| crystal | system | functional | remark | result |
|---|---|---|---|---|
| a-InGaZnO4 (6.9 OH/nm²) | F atom (bonded to B, and to Ga of the surface) of intact adsorbed BF3, at a coverage of 0.86/nm² | PBEsol ΔSCF on r2SCAN+rVV10 geometries | its lab check passed, but had no case like this; one small patch, and a learned potential made the glass; the surface is metastable, as it has a lower form; partly dissociated, with a bond stretched by over 18%; a bond of the surface opens | F 1s BE (vs. E_vac of the adsorbate-free surface, one-point calibration to experiment) 690.91 eV |
| Ir(111), with a quarter layer of O in fcc hollows (2×2) | F atom (bonded to Si; one of 2 alike) of intact adsorbed SiF2, coverage 0.98 per nm² | PBEsol ΔSCF on r2SCAN+rVV10 geometries | its lab check passed, but had no case like this; a bond of the surface opens | F 1s XPS peak position on a Fermi-referenced binding-energy scale calibrated with one measured line 684.81 eV |
| clean (0001) surface of ruthenium | F atom (in F5W; bonded to W, and to Ru of the surface; F-W 2.04 Å, F-surface Ru 2.27 Å; one of 2 alike) of the adsorbed product of the step WF6 → WF5* + F*, at a coverage of 0.99/nm² | RPBE ΔSCF on r2SCAN+rVV10 geometries | its lab check passed, but had no case like this; the product may have lower forms | F 1s XPS peak position on a Fermi-referenced binding-energy scale calibrated with one measured line 683.61 eV |
| (0001) face of alpha-phase Al2O3, fluorinated to 15.3 bridging F per nm² | surface F atom (bonded to O of the adsorbate; 1.4 Å above the adsorbate-free surface's top heavy atom) beside reacted atomic O (turned into FO (with F from the slab, on Al)), at a coverage of 0.73/nm² | HSE06 ΔSCF on r2SCAN+rVV10 geometries | its lab check passed, but had no case like this; other products may be lower; less sure, as electrons probably drifted into a level that the hole pulls down | F 1s BE (vs. E_vac of the adsorbate-free surface, one-point calibration to experiment) 693.08 eV |
| amorphous Si3N4 with 4.3 NH2 and 4.3 NH per nm² | F atom (bonded to Si of the surface; the lower in binding energy of 2 such) of reacted F2 (split into 2 × F (on Si)), coverage 0.86 per nm² | HSE06 ΔSCF on r2SCAN+rVV10 geometries | its lab check passed, but had no case like this; one small patch, and a learned potential made the glass; the surface is metastable, as it has a lower form; other products may be lower | F 1s BE (vs. E_vac of the adsorbate-free surface, one-point calibration to experiment) 689.53 eV |
| bare (-111) surface of monoclinic HfO2 | F atom (bonded to Hf of the surface) of reacted MoF6 (split into F5Mo (on Hf and O) and F (on Hf)), at a coverage of 0.76/nm² | PBEsol ΔSCF on r2SCAN+rVV10 geometries | its lab check passed, but had no case like this; other products may be lower | F 1s BE (vs. E_vac of the adsorbate-free surface, one-point calibration to experiment) 689.11 eV |
| monoclinic ZrO2 with a fluorinated (001) face carrying bridging fluorine at an areal density of 7.5 nm⁻² | surface F atom (bonded to 2 Zr; level with the surface's top heavy atom; one of 4 alike) | r2SCAN ΔSCF on r2SCAN+rVV10 geometries | its lab check passed, but had no case like this | F 1s photoelectron peak position on a vacuum-referenced binding-energy scale calibrated with one experimental line 690.59 eV |
| (111) surface of TiN with a full oxygen overlayer where the next nitrogen layer would lie and hydrogen on every third oxygen atom | F atom (bonded to C; one of 6 alike) of intact adsorbed hexafluoroacetylacetone (enol), at a coverage of 1.08/nm² | r2SCAN ΔSCF on r2SCAN+rVV10 geometries | its lab check passed, but had no case like this; an idealized termination; a bond of the surface opens | F 1s XPS peak position on a Fermi-referenced binding-energy scale calibrated with one measured line 687.97 eV |
| α-cristobalite SiO2(101) with 4.9 single silanols per nm² | F atom (bonded to Ta; F-Ta 1.84 Å) of intact adsorbed TaF5, coverage 0.61 per nm² | HSE06 ΔSCF on r2SCAN+rVV10 geometries | its lab check passed, but had no case like this | F 1s BE (vs. E_vac of the adsorbate-free surface, one-point calibration to experiment) 692.32 eV |
| clean (100) surface of silicon with p(2×2) ordering of buckled dimers | F atom (bonded to Ta; F-Ta 1.88 Å; one of 3 alike) of intact adsorbed TaF5, at a coverage of 0.85/nm² | HSE06 ΔSCF on r2SCAN+rVV10 geometries | its lab check passed, but had no case like this; partly dissociated, with a bond stretched by over 18%; less sure, as electrons probably drifted into a level that the hole pulls down | F 1s BE (vs. E_vac of the adsorbate-free surface, one-point calibration to experiment) 690.52 eV |
| bare C54-TiSi2(001) | F atom (bonded to C, and to Ti of the surface; F-C 1.57 Å, F-surface Ti 2.10 Å; one of 2 alike) of intact adsorbed hexafluorobutadiene, coverage 0.64 per nm² | PBEsol ΔSCF on r2SCAN+rVV10 geometries | its lab check passed, but had no case like this; the thin slab distorts; the surface is metastable, as it has a lower form; at best metastable, as a reacted form is lower | F 1s XPS peak position on a Fermi-referenced binding-energy scale calibrated with one measured line 685.59 eV |
| a-SiO2/a-InGaZnO4 stack (model 2) | added F atom (bonded to 1 Zn at 1.96 Å and 1 Ga at 2.07 Å with an angle of 107°; 2.2 Å into the amorphous InGaZnO4 from the interface) at an O vacancy with added 2 F (charge 0; 1.5 Å into the amorphous InGaZnO4 from the interface) in a stack | PBEsol ΔSCF on HSE06 geometries | atoms' shifts narrowly missed their lab check; one small model of the interface; includes a wider rearrangement of the stack | F 1s peak position (binding energy, amorphous InGaZnO4 VBM at zero, calibrated to one experimental peak) 683.17 eV |
| clean RuAl(110) surface | F atom (bonded to 2 Al and Ru of the surface) of reacted WF6 (split into F4W (on Al and Ru) and 2 × F (on Al and Ru)), at a coverage of 1.00/nm² | r2SCAN ΔSCF on r2SCAN+rVV10 geometries | its lab check passed, but had no case like this; other products may be lower | F 1s XPS peak position on a Fermi-referenced binding-energy scale calibrated with one measured line 684.68 eV |
| clean NiAl(110) surface | F atom (bonded to C; one of 3 alike) of intact adsorbed CF3, at a coverage of 1.08/nm² | RPBE ΔSCF on r2SCAN+rVV10 geometries | its lab check passed, but had no case like this; at best metastable, as a reacted form is lower | F 1s XPS peak position on a Fermi-referenced binding-energy scale calibrated with one measured line 685.93 eV |
| SiO2 on the polar faces of 4H-SiC | added F atom (bonded to 1 Si at 1.59 Å; 0.7 Å into the amorphous SiO2 from the interface at the Si face (0001) of 4H-SiC) at a Si dangling bond (backed by three C) with added F (charge 0; 0.1 Å into the 4H-SiC from the interface at the Si face (0001) of 4H-SiC) in a stack | HSE06 ΔSCF | atoms' shifts narrowly missed their lab check; one small model of the interface | fluorine 1s photoelectron binding energy Eb below the 4H-SiC valence-band top, calibrated to one experimental reference line 684.00 eV |
| clean (110) surface of molybdenum | F atom (bonded to N; one of 3 alike) of intact adsorbed NF3, at a coverage of 0.89/nm² | RPBE ΔSCF on r2SCAN+rVV10 geometries | its lab check passed, but had no case like this; at best metastable, as a reacted form is lower | F 1s XPS peak position on a Fermi-referenced binding-energy scale calibrated with one measured line 685.93 eV |
| 4H-SiC(0001) surface with one OH bonded to each topmost Si atom | F atom (bonded to Hf; accepting an H bond from O; one of 3 alike) of intact adsorbed HfF4, at a coverage of 1.02/nm² | HSE06 ΔSCF on r2SCAN+rVV10 geometries | its lab check passed, but had no case like this; an idealized termination | F 1s BE (vs. E_vac of the adsorbate-free surface, one-point calibration to experiment) 689.12 eV |
| CoSi2(111) (bare, Si-Co-Si termination) | F atom (bonded to Si of the surface; one of 2 alike) of reacted MoF6 (split into F4Mo (on Co and Si) and 2 × F (on Si)), at a coverage of 0.91/nm² | RPBE ΔSCF on r2SCAN+rVV10 geometries | its lab check passed, but had no case like this; other products may be lower | F 1s XPS peak position on a Fermi-referenced binding-energy scale calibrated with one measured line 684.67 eV |
| clean (111) surface of rhodium | F atom (bonded to C; F-C 1.38 Å; one of 2 alike) of intact adsorbed hexafluorobutadiene, at a coverage of 1.01/nm² | RPBE ΔSCF on r2SCAN+rVV10 geometries | its lab check passed, but had no case like this | F 1s XPS peak position on a Fermi-referenced binding-energy scale calibrated with one measured line 684.68 eV |
| bare Cu(111) | F atom (bonded to Mo, and to Cu of the surface; one of 3 alike) of intact adsorbed MoF6, coverage 1.14 per nm² | RPBE ΔSCF on r2SCAN+rVV10 geometries | its lab check passed, but had no case like this | F 1s XPS peak position on a Fermi-referenced binding-energy scale calibrated with one measured line 683.66 eV |
| clean AlN(10-10) surface | F atom (bonded to Si; one of 2 alike) of intact adsorbed SiF4, at a coverage of 1.08/nm² | HSE06 ΔSCF on r2SCAN+rVV10 geometries | its lab check passed, but had no case like this; at best metastable, as a reacted form is lower; less sure, as electrons probably drifted into a level that the hole pulls down | F 1s BE (vs. E_vac of the adsorbate-free surface, one-point calibration to experiment) 694.01 eV |
| In2O3(111) (bixbyite, fluorinated, bridging F at 3.4 nm⁻²) | surface F atom (bonded to 2 In; 0.3 Å below the surface's top heavy atom; one of 3 alike) | r2SCAN ΔSCF on r2SCAN+rVV10 geometries | its lab check passed, but had no case like this | F 1s photoelectron peak position on a vacuum-referenced binding-energy scale calibrated with one experimental line 690.41 eV |
| TiN(001)/amorphous HfO2/TiN(001) with an excess of 5.2 O atoms nm⁻² | added F atom (bonded to 5 Ti at 2.17 to 2.38 Å; 2.3 Å into the electrode from the electrode's outer plane) at interstitial F (2.3 Å into the electrode from the electrode's outer plane) in a stack | LAK ΔSCF on r2SCAN geometries | atoms' shifts narrowly missed their lab check; one small model of the interface; the stack has a lower, rebuilt form; includes a wider rearrangement of the stack; atoms move off their sites; a lower structure may be missing | Fermi-level-referenced F 1s binding energy (calibrated with one measured line) 686.62 eV |